[ωB97X-D3(BJ)] transition state of the gas-phase oxidative addition Ir(hfac)(CO)2 + HCl → IrH(hfac)Cl(CO)2, singlet path; hfac: hexafluoroacetylacetonate: length of the breaking Cl–H bond = 1.63 Å, Mayer bond order for the Cl-H bond being cleaved = 0.43, interatomic distance R(Ir-Cl) of the incipient bond = 2.56 Å, MBO of the forming Ir–Cl bond = 0.49, interatomic distance R(Ir-H) of the incipient bond = 1.66 Å, MBO of the forming Ir–H bond = 0.54